Computed values

MnAlGe [Pmmn], spins up-up-down-down by LDA => density of states within about 0.4 eV of the Fermi level 0.774 states/eV per atom, largest spin moment on one atom 1.413 μB, energy relative to the parallel start 47.40 meV per Mn atom [experimental value: MnAlGe (Cu2Sb type, P4/nmm): ordered moment 1.7 μB (for Mn, M(I) site)]
CoPS [Pca2<sub>1</sub>, No. 29] by PBE0 => theoretical band gap 2.77 eV [experimental value: CoPS (pyrite-type derivative, tetragonal): band gap 0.4 eV (298 K)]